Calculated properties

compound	symmetry	case	theory	remark	H adsorption energy (HSE06) [eV]
Cu2BeSnTe4	I-42m	(112) surface, slab: large	the study of adsorption in HSE06 (starting from r2SCAN+rVV10's structures)	-	-0.66
Ti8GeSi7	P-1	(1-11) surface	the study of adsorption in HSE06 (starting from r2SCAN's structures)	-	-0.263
HfZrN	P3m1	(10-11) surface	the study of adsorption in HSE06 (starting from r2SCAN's structures)	on one of two sides that nearly tie	-1.515
TiNb6Mo3	P21/m	(10-2) surface	the study of adsorption in HSE06 (starting from r2SCAN's structures)	-	-1.092